| compound | symmetry | case | method | V/N [Å³ per atom] |
|---|---|---|---|---|
| Cu3Zn5 | Cmmm, #65 | - | DFT-r2SCAN | 12.8 |
| Sr7CaAs4 | C2/m | - | r2SCAN+D4 | 31.9 |
| ordered Ta0.5Nb0.5Pt | C2/m, #12 | +2.4% equibiaxial strain in (001) | DFT-PBEsol | 16.4 |
| Si2I | R-3m | - | DFT (LDA) | 25.6 |